r²SCAN run on WC-type MoC finished: ρ = 8.67 g/cm3, energy relative to the most stable decomposition products = -59 meV/atom, cohesive energy = 6.78 eV atom⁻¹, DOS at EF = 0.19 per eV per atom; vs observed: density 8.774 g/cm³ (WC type, 298 K, theoretical, from lattice constants)
r²SCAN run on Eu₃Hg₂ (P4/mbm) finished: max. atomic moment = 7.13 Bohr magnetons, volume magnetization μ0M = 1.66 T, absolute value of the spin polarization at EF = 43 %, energy of the lowest non-ferromagnetic order relative to the ferromagnetic state = 15 meV per magnetic atom
r²SCAN run on YGe₂ (Cmcm) finished: enthalpy of formation = -0.66 eV atom⁻¹
r²SCAN run on NbTc₃ (P6₃/mmc) finished: ρ = 10.60 g/cm3, energy relative to the most stable decomposition products = 308 meV/atom, cohesive energy = 6.21 eV atom⁻¹, DOS at EF = 0.99 per eV per atom